Simulation summary

According to r2SCAN+SOC, Au6Sn2Bi3Sb [Amm2] (remark: doubtful: it includes the strain energy of another functional's geometry) has a formation energy of 0.00 eV/atom.